YScGaN3 (Pm) by MACE-MPA-0 (machine-learned potential) => mean atomic volume 12.4 Å3/atom
ilmenite CdSnO3 (R-3), -0.5% biaxial strain in the (0001) plane by MACE-MPA-0 (machine-learned potential) => mean atomic volume 13.5 Å3/atom